Computed values

(1̄01) face of ZrO₂ in the monoclinic P21/c phase, with water at a chemical potential of -1.5 eV from a free molecule's energy at 0 K, lowest termination found
functional: r2SCAN+rVV10
remark: not checked against measurements
water coverage: 2.8 H2O per nm²

(001) surface of non-polar orthorhombic (Pbcn) HfO2, with water at a chemical potential of -1.0 eV from a free molecule's energy at 0 K, lowest termination found
functional: r2SCAN+rVV10
remark: not checked against measurements
water coverage: 7.2 H2O per nm²

the (011) surface of polar orthorhombic (Pca21) Hf0.5Zr0.5O2, polar axis c, with water at a chemical potential of -1.0 eV from a free molecule's energy at 0 K, lowest termination found, mean of both sides, with H⁺ taken off on the polarization's positive face and H⁺ added on its negative one
functional: r2SCAN+rVV10
remark: not checked against measurements
water coverage: 8.0 H2O per nm²